Nb₂HgO₆ (space group Pbcn) by r²SCAN => V/N 12.8 A^3/atom
OsRuMn (space group Amm2) by r²SCAN => V/N 13.5 A^3/atom
melilite-type Be₂LiNa₂F₇ by HSE => formation energy from the elements -3.21 eV atom⁻¹
C₄H₈S₂ (space group P-1) by r2SCAN+rVV10 => ρ 1.45 g cm⁻³, ΔE vs. competing phases 78 meV per atom, atomization energy per atom 4.08 eV atom⁻¹
ZnO₂H₂ (space group P2₁) by r2SCAN+rVV10, harmonic => lowest Γ-point optical phonon frequency (r2SCAN, negative if imaginary) 77 cm⁻¹, highest zone-centre mode frequency from r²SCAN, neglecting LO–TO splitting 3611 cm⁻¹, r2SCAN frequency of the softest cell-doubling mode (imaginary shown as negative) 54 cm⁻¹, largest-magnitude imaginary frequency in the r2SCAN phonon spectrum (shown as negative, 0 if none) 0 cm⁻¹, highest phonon frequency calculated with r2SCAN 3622 cm⁻¹, ⟨ωph⟩ (r2SCAN) 872 cm⁻¹
HgIO₃ (space group C2/m) by HSE => formation energy from the elements -0.17 eV atom⁻¹
TlTaSBr4 (space group C2) by HSE => calculated energy band gap 2.75 eV
TaLiS₃ (space group C2/m) by r²SCAN => ρ 5.36 g cm⁻³, atomization energy per atom 4.85 eV atom⁻¹
Zr₂O₃ (space group P-4m2) by GGA-PBE => shear modulus G 117 GPa, E 299 GPa
ScBaS₂Cl (space group Pnma) by r2SCAN+rVV10 => formation energy from the elements -2.48 eV atom⁻¹
Zr2Si (space group Pnma) by r²SCAN (remark: the magnetic order is undecided) => largest local moment 0.19 μB, μ0M 0.00 T, abs(P(EF)) 0.0 %, magnetic energy difference ΔE = E_other − EFM (lowest-energy other order) 0.0 meV per magnetic atom
RhNa₃F₆ (space group C2/m) by r²SCAN => ρ 3.31 g cm⁻³, atomization energy per atom 3.93 eV atom⁻¹
Cr₅O₈ (space group P-1) by r2SCAN+U => largest local moment 2.31 μB, μ0M 0.00 T, abs(P(EF)) 0.0 %, magnetic energy difference ΔE = E_other − EFM (lowest-energy other order) -11.2 meV per magnetic atom
AuBF₅ (space group P4/n) by r²SCAN => V/N 13.1 A^3/atom
CeRhPt2 (space group P4/mmm) by r²SCAN => shear modulus G 65 GPa, E 175 GPa
TaSiB (space group Cmcm) by r²SCAN => formation energy from the elements -0.55 eV atom⁻¹
Re₄As₆S₃ (space group R3m) by r²SCAN => V/N 18.8 A^3/atom
Pb₂TlKS₃ (space group C2/m) by r2SCAN+rVV10 => V/N 31.2 A^3/atom
TlRbF₄ (space group P4/mmm) by HSE => calculated energy band gap 3.91 eV
Cu₂Ag₂Rb₃O₈ (space group P-1) by r²SCAN => largest local moment 0.11 μB, μ0M 0.04 T, abs(P(EF)) 100 %, magnetic energy difference ΔE = E_other − EFM (lowest-energy other order) 26 meV per magnetic atom
Re₃CuLi₂O₁₂ (space group I422) by r²SCAN => magnetic moment per atom 0.00 Bohr magnetons per atom
CuSeS8 (space group C2) by GGA-PBE => ρ 1.74 g cm⁻³, ΔE vs. competing phases 68 meV per atom, atomization energy per atom 3.03 eV atom⁻¹
GdLaO₂Cl₂ (space group P4mm) by r²SCAN => formation energy from the elements -3.43 eV atom⁻¹
TlSbS2 (space group P21/c) by r²SCAN => shear modulus G 11 GPa, E 29 GPa